PET-OMat-S (machine-learned potential) run on cubic perovskite PbSnO3 (space group Pm-3m) finished: shear modulus (VRH average) = 79.09 GPa, polycrystalline Young's modulus (Hill) = 200.6 GPa, elastic stiffness c11 = 258.9 GPa, elastic stiffness c12 = 86.76 GPa, elastic stiffness c44 = 74.74 GPa, isotropic Poisson ratio (VRH) = 0.268
MACE-MPA-0 (machine-learned potential) run on In4Ga3AlN8 (space group Pm) finished: shear modulus (VRH average) = 63.50 GPa, polycrystalline Young's modulus (Hill) = 162.4 GPa